Simulation summary

At the r2SCAN with HSE06 band edges level, V5Si3 on Ge(110) shows a Schottky barrier Φ_n of 0.598 eV and a Schottky barrier Φ_p of 0.0543 eV.
According to r2SCAN+rVV10 with HSE06 band edges, a TaMoN(001) contact to niobium iron antimonide (100) (remark: this method failed a lab check: a barrier's change between two metals on one substrate) has a Schottky barrier Φ_n of 0.537 eV and a Schottky barrier Φ_p of 0.719 eV.
At the r2SCAN+rVV10 with HSE06 band edges level, Fm-3m Au(111) on Pnnm OsSb2(010) (remark: this method failed a lab check: a barrier's change between two metals on one substrate) shows a Schottky barrier Φ_n of 0.0654 eV and a Schottky barrier Φ_p of 0.820 eV.
According to r2SCAN+rVV10 with HSE06 band edges, a ruthenium(10-10) contact to RbHoS2(10-14), lattice match 2 (remark: this method failed a lab check: a barrier's change between two metals on one substrate; 4f levels left out) has a Schottky barrier Φ_n of 0.972 eV and a Schottky barrier Φ_p of 2.18 eV.
According to r2SCAN+rVV10 with HSE06 band edges, a magnesium(0001) contact to cadmium chloride (0001) (remark: this method failed a lab check: a barrier's change between two metals on one substrate) has a Schottky barrier Φ_n of 0.118 eV and a Schottky barrier Φ_p of 4.74 eV.
At the r2SCAN+rVV10 with HSE06 band edges level, a rhenium(0001) contact to Ba3As2O8(0001) (remark: this method failed a lab check: a barrier's change between two metals on one substrate) shows a Schottky barrier Φ_n of 1.46 eV and a Schottky barrier Φ_p of 4.81 eV.
At the r2SCAN+rVV10 with HSE06 band edges level, a lanthanum hexaboride (111) contact to aluminum arsenide (110) (remark: this method failed a lab check: a barrier's change between two metals on one substrate) shows a Schottky barrier Φ_n of 0.929 eV and a Schottky barrier Φ_p of 1.05 eV.
At the r2SCAN+rVV10 with HSE06 band edges level, monolayer ZrS2 on Os(0001) (remark: this method failed a lab check: a barrier's change between two contacts, against spectra) shows a Schottky barrier Φ_n of 0.573 eV and a Schottky barrier Φ_p of 1.41 eV.